DFT results

According to DFT-HSE06, Ag3NbSe2Te2 (space group Fmm2) has a calculated electronic band gap of 1.03 eV.
At the MS1 level, OsGe (space group P213) shows a calculated electronic band gap of 0.35 eV.
At the mBEEF level, Y6AsP4Bi (space group C2/m, No. 12) shows a calculated electronic band gap of 0.00 eV.
At the PBE0@PBE level, SrCaSn2O6 (space group P4/mmm, No. 123) shows a calculated electronic band gap of 4.01 eV.
According to DFT-HSE06, Ta3Cu5 (space group P4/mmm) has a calculated electronic band gap of 0.00 eV.
According to HSE03, Ca2SmIr (space group Cmcm, No. 63) has a calculated electronic band gap of 0.00 eV.
According to DFT-HSE06, MgMoSe4 (space group P2/c, No. 13) has a calculated electronic band gap of 0.00 eV.
According to DFT-r2SCAN, PtAgCu2 (space group Pmm2, No. 25) has a calculated electronic band gap of 0.00 eV.
At the PBEsol+DMFT level, LuCo3CuC (space group P6/mmm) shows a calculated electronic band gap of 0.00 eV.
According to DFT-HSE06, Y2ScAlN4 (space group C2/m, No. 12) (+2% strain applied along the [010] axis) has a calculated electronic band gap of 1.26 eV.
At the HSE06+D3 level, GaBN2 (space group P-6m2, No. 187) (P = 1 GPa) shows a calculated electronic band gap of 2.60 eV.
According to DFT-PBEsol, Mo2WIr3AlGe2 (space group Pm) has a calculated electronic band gap of 0.00 eV.